DFT results

According to HSEsol, a (110) film of Zr8Sn (about 14 Å thick ({100} on the underlying cubic axes), with Hf for the outermost Zr) has a DOS near EF (about ±0.2 eV) of 1.272 states/eV per atom.

According to SOGGA, Cu2ZnCl4 (I-42m) has a direction-averaged hole mass mh (harmonic mean) of 1.771 m0.

According to r2SCAN meta-GGA, KGeTe3 (P-1) has a formation energy from the elements of -0.48 eV per atom.

At the DFT (PBEsol) level, strontium on the cesium site in Cs2Ge3Te5 (C2/m) (substituted fraction x = 1/6) shows a substitutional energy of -0.80 eV.